Computed values

Hf2Co3CuAl2 (P3m1) by r2SCAN -> d(log moment)/d(log volume) 2.37, bulk modulus (K) 143 GPa
Ni2RhPt8 (P-1) by r2SCAN -> occupation n_3d per Ni atom 8.6, DOS-weighted average of E − EF over occupied Ni 3d states -2.30 eV, occupation n_4d per Rh atom 8.2, DOS-weighted average of E − EF over occupied Rh 4d states -2.73 eV, occupation n_5d per Pt atom 8.9, DOS-weighted average of E − EF over occupied Pt 5d states -3.56 eV
Ni2CoFe3(PO4)6 (R3) by HSE06 -> calculated Eg 0.00 eV
Rh3InSnS2 (R-3m) by r2SCAN -> ωp 1.47 eV, square root of the mean-square Fermi velocity 2.77 ×10⁵ m/s, ρ0λ product 84.0 ×10⁻¹⁶ Ω m², ωp,min 1.29 eV, maximum plasma energy ħω_p 1.56 eV, ρλ along the most favorable axis 76.9 ×10⁻¹⁶ Ω m²